## bare Ni(111), ordered monolayer of the carboxylic acid C3H6O2 (R-COOH → RCOO* + ½ H2, R = ethyl), 4.81 molecules per nm², 1 per cell
rev-vdW-DF2 results
remark: not checked against measurements; uncertain by about 0.2 μB
change in spin moment of the ferromagnetic slab upon adsorption: 0.2 μB per molecule